DFT results

| Compound | Symmetry | Theory | Remark | Mixing energy relative to TeP2O6F2 and TeP2O6Cl2 in the P-3 structure [meV per atom] |
|---|---|---|---|---|
| TeP2O6ClF | P3 | SevenNet-0+D3(BJ) (machine-learned potential) | doubtful: the cell and its end members may not have kept one structure | 0.545 |